With PBE+rVV10L, we obtain for chalcopyrite CuGaSe2 in I-42d (-1% uniaxial strain along [110]) a calculated band gap of 0.2 eV. Experiment gives unstrained CuGaSe2 (chalcopyrite, I-42d) a band gap of 1.68 eV.